DFT results

r2SCAN run on Pd2AgCu3 in P4/mmm finished: calculated density = 10.42 g cm⁻³, ⟨dNN⟩ = 2.587 Å, lattice parameter a = 3.024 Å, cell length c = 8.908 Å, shortest interatomic distance involving Pd = 2.569 Å
r2SCAN run on Mn6 Ni1 Pd5 in Immm, No. 71 (remark: not the ground state) finished: calculated density = 8.705 g cm⁻³, ⟨dNN⟩ = 2.640 Å, lattice parameter a = 4.251 Å, unit-cell parameter b = 6.486 Å, cell length c = 12.74 Å, average distance from the Mn site to its 12 nearest neighbors = 2.783 Å
rVV10 run on C11H20N2S3 in P1, No. 1 finished: calculated density = 1.310 g cm⁻³, ⟨dNN⟩ = 1.181 Å, lattice parameter a = 6.071 Å, unit-cell parameter b = 7.769 Å, cell length c = 8.025 Å, first-shell ⟨d⟩ at the S site = 1.680 Å
r2SCAN run on bcc tungsten, -1% uniaxial strain along [110] finished: calculated density = 19.21 g cm⁻³, ⟨dNN⟩ = 2.732 Å, shortest bond length from W to its first coordination sphere = 2.732 Å, longest W–X distance (X = first-shell neighbor) = 2.755 Å, average Poisson strain = 0.274 %; vs measured: unstrained W (Im-3m): density = 19.3 g/cm³ (bulk)
rev-vdW-DF2 run on Ga5 H9 in I4mm, No. 107 finished: calculated density = 2.584 g cm⁻³, ⟨dNN⟩ = 1.608 Å, first-shell ⟨d⟩ at the Ga site = 1.540 Å
HSE06+D3 run on hcp Ar in P63/mmc finished: calculated density = 1.560 g cm⁻³, ⟨dNN⟩ = 3.918 Å, lattice parameter a = 3.918 Å, average distance from the Ar site to its 12 nearest neighbors = 3.918 Å; vs measured: a = 3.76, c = 6.141 Å (β, hP2, below 83.8 K); Ar (fcc, Fm-3m): density = 1.65 g/cm³
r2SCAN+rVV10 run on bulk Janus 2H-MoSSe finished: calculated density = 6.005 g cm⁻³, ⟨dNN⟩ = 2.460 Å, lattice parameter a = 3.259 Å, cell length c = 12.45 Å, average distance from the Mo site to its 6 nearest neighbors = 2.484 Å
PBEsol run on Al2 Fe1 Ir2 Mn1 Ti2 in P-4m2, No. 115 finished: calculated density = 10.21 g cm⁻³, ⟨dNN⟩ = 2.570 Å, lattice parameter a = 4.204 Å, cell length c = 5.931 Å, average distance from the Ti site to its 8 nearest neighbors = 2.572 Å
r2SCAN run on Nb1 Sn2 in P6422, No. 181 finished: calculated density = 8.829 g cm⁻³, ⟨dNN⟩ = 2.926 Å, lattice parameter a = 5.376 Å, cell length c = 7.447 Å, shortest interatomic distance involving Sn = 2.926 Å; vs measured: Nb1 Sn2 (Fddd): density = 8.08 g/cm³
r2SCAN run on Al4 C2 Se1 Sn1 in P-6m2, No. 187 finished: calculated density = 4.883 g cm⁻³, ⟨dNN⟩ = 2.292 Å, lattice parameter a = 3.226 Å, cell length c = 12.44 Å, average distance from the Al site to its 3 nearest neighbors = 2.124 Å
r2SCAN run on Nb2 Si4 Ti3 in P21/c, No. 14 finished: calculated density = 5.395 g cm⁻³, ⟨dNN⟩ = 2.495 Å, lattice parameter a = 6.674 Å, unit-cell parameter b = 6.657 Å, cell length c = 6.479 Å, interaxial angle β in the conventional cell = 109.2 degrees
PBEsol run on Ag1 Au4 La2 Sn3 in P-4m2, No. 115 finished: calculated density = 10.97 g cm⁻³, ⟨dNN⟩ = 2.818 Å, lattice parameter a = 4.536 Å, cell length c = 11.25 Å, average distance from the La site to its 16 nearest neighbors = 3.537 Å
r2SCAN run on TlH3Cu2S2O10 in C2/m finished: calculated density = 4.649 g cm⁻³, ⟨dNN⟩ = 1.479 Å, lattice parameter a = 9.010 Å, unit-cell parameter b = 6.399 Å, cell length c = 7.774 Å, interaxial angle β in the conventional cell = 117.1 degrees
HSE06 run on NaInGeS4 in I-4 finished: calculated density = 2.975 g cm⁻³, ⟨dNN⟩ = 2.329 Å, lattice parameter a = 6.357 Å, cell length c = 9.356 Å, average distance from the Na site to its 4 nearest neighbors = 2.760 Å
PBEsol run on Cr1 N4 Ti1 V2 in Cmmm, No. 65 (remark: doubtful) finished: calculated density = 6.185 g cm⁻³, ⟨dNN⟩ = 2.041 Å
r2SCAN run on BAl3N2P2 in P3m1 finished: calculated density = 2.655 g cm⁻³, ⟨dNN⟩ = 1.924 Å, lattice parameter a = 3.498 Å, cell length c = 10.73 Å, average distance from the B site to its 4 nearest neighbors = 1.898 Å
r2SCAN+rVV10 run on NiSe2 in Pbca finished: calculated density = 7.050 g cm⁻³, ⟨dNN⟩ = 2.438 Å, lattice parameter a = 5.867 Å, unit-cell parameter b = 5.903 Å, cell length c = 5.893 Å, shortest interatomic distance involving Ni = 2.438 Å; vs measured: NiSe2 (penroseite, Pa-3): density = 6.7 g/cm³ (from X-ray cell)
r2SCAN run on Cu1 Pd1 Ti4 in Cmmm, No. 65 finished: calculated density = 6.372 g cm⁻³, ⟨dNN⟩ = 2.738 Å, lattice parameter a = 4.143 Å, unit-cell parameter b = 10.96 Å, cell length c = 4.150 Å, shortest interatomic distance involving Pd = 2.733 Å
HSE06 run on BiPO4 (bismuth phosphate) in I41/amd, No. 141 finished: calculated density = 6.447 g cm⁻³, ⟨dNN⟩ = 1.687 Å, lattice parameter a = 7.119 Å, cell length c = 6.179 Å, average distance from the P site to its 4 nearest neighbors = 1.540 Å; vs measured: BiPO4 (P21/m): density = 6.323 g/cm³
r2SCAN+D3(BJ) run on S2 Se2 Ti1 W1 in P3m1, No. 156 finished: calculated density = 6.343 g cm⁻³, ⟨dNN⟩ = 2.457 Å, lattice parameter a = 3.310 Å, cell length c = 12.52 Å, average distance from the Ti site to its 6 nearest neighbors = 2.474 Å
r2SCAN+rVV10 run on Bi1 S1 Si1 in C2/m, No. 12 finished: calculated density = 5.626 g cm⁻³, ⟨dNN⟩ = 2.342 Å, lattice parameter a = 14.80 Å, unit-cell parameter b = 3.265 Å, cell length c = 7.179 Å, interaxial angle β in the conventional cell = 113.7 degrees
r2SCAN run on Ba6 O15 Pd5 in R32, No. 155 finished: calculated density = 6.656 g cm⁻³, ⟨dNN⟩ = 2.148 Å, lattice parameter a = 9.974 Å, cell length c = 13.87 Å, average distance from the Pd site to its 6 nearest neighbors = 2.079 Å
r2SCAN run on Au2 In6 Pd1 in C2/m, No. 12, C2/m order finished: calculated density = 9.534 g cm⁻³, ⟨dNN⟩ = 2.782 Å, lattice parameter a = 7.980 Å, unit-cell parameter b = 13.78 Å, cell length c = 7.996 Å, interaxial angle β in the conventional cell = 109.6 degrees
r2SCAN+rVV10 run on Se5 Sn2 Te1 Zr1 in P3m1, No. 156 finished: calculated density = 5.775 g cm⁻³, ⟨dNN⟩ = 2.739 Å, lattice parameter a = 3.853 Å, cell length c = 19.04 Å, average distance from the Zr site to its 6 nearest neighbors = 2.707 Å